DFT results

Compound & Symmetry & Case & Functional & Result & experiment \\
\hline
MgYCuZn & F4̄3m & - & HSE06 & frequency of the lowest Γ-point optical mode (negative values denote imaginary frequencies) 95.84 cm⁻¹ & - \\
Cd₄SSe₃ & Pmn2₁ & under 4.5 GPa & PBEsol & frequency of the lowest Γ-point optical mode (negative values denote imaginary frequencies) 22.01 cm⁻¹ & - \\
TiPdSi & F4̄3m & - & r2SCAN & ν (Hill average) 0.323; longitudinal sound speed in the polycrystalline material 6.330 km s⁻¹; aggregate shear-wave velocity VS 3.236 km s⁻¹; Debye temperature from elastic wave velocities 422.6 K & - \\
NbZr₂C & Cmcm & +2% (010) biaxial strain & LDA & electronic density of states near the Fermi level (within about 0.2 eV) 0.943 states/eV per atom & - \\
zinc-blende MgSe & F-43m & - & DD-RSH-CAM & calculated VBM–CBM gap 4.30 eV & band gap = 4.05 eV (zinc blende, 300 K) \\
SrPbS2O8 & P-3m1 & on the lattice of SrCaS2O8 & HSE06 & frequency of the lowest Γ-point optical mode (negative values denote imaginary frequencies) -75.94 cm⁻¹ & - \\
ZrSnSe2Te2 & P3m1 & on the lattice of ZrTiSe2Te2 & HSE06 & electronic density of states near the Fermi level (within about 0.2 eV) 0.189 states/eV per atom & - \\
CoAuCu & P3m1 & - & PBEsol & electronic density of states near the Fermi level (within about 0.2 eV) 0.961 states/eV per atom; ⟨vF⟩ 3.369 10⁵ m/s; spin polarisation of the electronic states near the Fermi level -67.69 %; max. atomic spin moment ms 1.715 Bohr magnetons & - \\